Computed values

rev-vdW-DF2 gives the surface reaction CH2CHCCH2(ads) + O(ads) → CH2CHCCH(ads) + OH(ads) on Ir(211) (remark: this method missed its lab check; a much lower path may exist) an ETS − EIS, with the reactants adsorbed separately as the initial state of 1.69 eV.

rev-vdW-DF2 predicts that the surface reaction HCOOH(ads) + Cl(ads) → HCOO(ads) + HCl(ads) on Co(0001) (remark: this method missed its lab check; the top lies below the separated reactants or products) has an ETS − EIS, with the reactants adsorbed separately as the initial state of 0.97 eV.

RPBE on r²SCAN geometries predicts that Y diffusing by the vacancy mechanism in NiSi (Pnma) (substitutional on the Ni site, paired with a Ni vacancy, b < a < c setting) (remark: not checked against measurements; the host rearranges differently round the pair and the lone vacancy) has a solute–vacancy binding energy (positive = attractive) of 1.59 eV.

r2SCAN meta-GGA gives an In atom (bonded to 5 O; 2.79 Å from the defect) at interstitial H (charge -1; as a hydroxyl; nearest metals In at 2.7 Å, In at 2.8 Å, Ga at 3.2 Å, In at 3.5 Å and Zn at 3.5 Å) in a-InGaZnO4 obtained at a quenching rate of 270 K ps⁻¹ (remark: not checked against measurements; a learned potential made the glass; it may ionize in a larger cell; metals trap two of the electrons, and in HSE06 such forms are almost never as stable as charge +1; without the cell's charged background, about 0.2 eV higher per unit of positive charge; with the core hole its sign may differ) an initial-state chemical shift of the In 1s binding energy from its mean in the defect-free film of -0.18 eV and an initial-state chemical shift of the In 1s XPS binding energy from the same atom's defect-free value of 0.24 eV.